DFT results

Within r2SCAN, BaSrIn (110) in F-43m, no. 216 (film thickness 11.5 Å) is found to have a surface formation energy of 0.45 J m⁻². The (110) surface of MgSc2In in Pmmm (7.7 Å film) was studied in r2SCAN, where its electronic DOS in a window of about ±0.2 eV centered on the Fermi energy equals 1.197 states/eV per atom. TaVSn₂Se₈ in P-1, no. 2 was studied in r²SCAN+D3(BJ), where its D_calc equals 6.236 g/cc, its average nearest-neighbor distance equals 2.590 Å, its lattice constant a equals 7.109 Å, its lattice constant b equals 7.143 Å, its lattice constant c equals 7.335 Å and its average distance d_avg from Ta to the 6 nearest atoms equals 2.592 Å. Within LDA, Mg₇TiH₁₆ in Fm-3m, no. 225 is found to have an electronic DOS in a window of about ±0.4 eV centered on the Fermi energy of 0.168 states/eV per atom and a largest single-site spin moment (m_max) of 0.652 Bohr magnetons. Within r2SCAN, Ca₄Ir₄Ga₂SiGe in I4mm, no. 107 is found to have an atomic volume of 20.5 Å3/atom. Y_Ca in SrCa₂Mg₉ in R-3m, no. 166 (1 of 8 replaced) was studied in PBEsol, where its energy of substitution equals 0.15 eV. AlIn₂Ga₃As₂Sb₄ in C222, no. 21 was studied in r2SCAN (remark: doubtful: the cell and its end members may not have kept one structure), where its mixing enthalpy with respect to C222 In₃Ga₃As₂Sb₄ and C222 Al₃Ga₃As₂Sb₄ equals 7.522 meV per atom. Er_Y (6-fold site) in Y₃CuO₆ in P-1, no. 2 (1 of 9 replaced) was studied in HSE06, where its calculated E_gap (HOMO-LUMO) equals 2.088 eV, its net magnetic moment of the simulation cell (spin only) equals 3 Bohr magnetons and its largest single-site spin moment (m_max) equals 2.951 Bohr magnetons. Ti_Ta in tantalum dioxyfluoride in Imma, no. 74 (1 of 8 replaced) was studied in r2SCAN, where its net magnetic moment of the simulation cell (spin only) equals 1 Bohr magnetons and its largest single-site spin moment (m_max) equals 0.199 Bohr magnetons. ScCoH₃ (100) in Cmcm, no. 63 (film thickness 3.4 Å) was studied in PBEsol, where its electron affinity χ equals 2.67 eV. Ir₆Zn₃Al₂Ga in Cmmm, no. 65 was studied in optB88-vdW (remark: doubtful: it includes the strain energy of another functional's geometry), where its mixing enthalpy with respect to P4/mmm Ir₂ZnAl and P4/mmm Ir₂ZnGa equals 1.893 meV per atom. Within LDA, Pb substituting for Ga (site 2 of 4) in In2Ga4P5As in P3m1 (25% Pb) (remark: doubtful) is found to have a net magnetic moment of the simulation cell (spin only) of 0.413 Bohr magnetons and a largest single-site spin moment (m_max) of 0.153 Bohr magnetons. The (001) surface of PtS2 in Fd-3m (10.0 Å film) was studied in HLE17, where its ionization potential (IP) equals 7.11 eV. La₂AsSe (110) in P4/mmm, no. 123 (film thickness 6.1 Å) was studied in PBEsol, where its work function Φ equals 2.87 eV. Cl_Br in a sheet of ZrS₂Br₂ (with 25% chlorine) was studied in HISS, where its calculated largest E_g near the Fermi energy equals 2.925 eV and its calculated E_gap (HOMO-LUMO) equals 2.925 eV. Within r²SCAN+rVV10, AuAlS₂ (010) in P2/c, no. 13 (film thickness 14.1 Å) is found to have an electron affinity χ of 3.85 eV. Within PBEsol, a neutral Ag-on-Zr antisite in ScZrIrAg in F-43m (32-atom cell, from the pure elements) is found to have an E_f of 0.61 eV. Li_Cu (site 5 of 5) in NiCu₈Al₃ in C2, no. 5 (1 of 32 replaced) was studied in vdW-DF2 (remark: doubtful: it includes the strain energy of another functional's geometry), where its energy of substitution equals -0.33 eV. LaO₂ (010) in C2/m, no. 12 (film thickness 6.1 Å) was studied in r2SCAN, where its ionization potential (IP) equals 3.61 eV. The (110) surface of Ta3NbC in C2/m (12.5 Å film) was studied in vdW-DF3-opt2, where its work function Φ equals 3.85 eV. Within EAM (force field), CoPt3Cu2 in Pmm2 is found to have a G_H of 47.85 GPa, a Young's modulus (Voigt–Reuss–Hill average) of 132.4 GPa, a polycrystalline Poisson's ratio ν (Hill average) of 0.383, a polycrystalline longitudinal sound velocity of 3.940 km/s, a transverse sound velocity v_t of the polycrystalline aggregate of 1.716 km/s and a θ_D^el of 244.5 K. silver nickelate (001) in C2/c, no. 15 (film thickness 5.0 Å) was studied in PBEsol, where its ionization potential (IP) equals 5.18 eV. Rh₂Si (100) in Pnma, no. 62 (film thickness 10.7 Å) was studied in LDA, where its work function Φ equals 4.78 eV. Li₄ScIn₃Te₈ in C2/m, no. 12 was studied in HISS+SOC, where its calculated band gap equals 0.47 eV.